film of orthorhombic AlGaN2 (010) [wurtzite (10-10)] on CaFe2O4-type SrIn2O4 (101), lattice match 2 / r2SCAN+rVV10 / work of separation: 1.55 J/m² / shortest distance across: 1.90 Å / interface dipole: 1.02 eV
film of rhombohedral Sb2TeSe2 (0001) on hexagonal CdSe (10-10) / r2SCAN+rVV10 / work of separation: 0.239 J/m² / shortest distance across: 3.13 Å / interface dipole: -0.480 eV
film of hexagonal Zr (10-10) on cubic SrO (100) / r2SCAN+rVV10 / shortest distance across: 2.14 Å / interface dipole: 3.19 eV
orthorhombic Sb2S3 (100)/tetragonal AlInP2 (100) [zincblende (110)] / r2SCAN+rVV10 with HSE06 band edges / valence offset (film less substrate): 0.0620 eV / conduction offset (film less substrate): -0.340 eV